Simulation summary

[r2SCAN+D3(BJ)] Hf2ZrTeS4Se (Cm): formation energy referenced to the Cm phases of Hf2ZrS5Se and Hf2ZrTe5Se = 6.785 meV/atom